Computed values

Formula & Symmetry & Theory & Net magnetic moment [μB/atom] \\
\hline
Ba2FeRuO6 & Fm-3m & GGA-PBEsol & 0.63 \\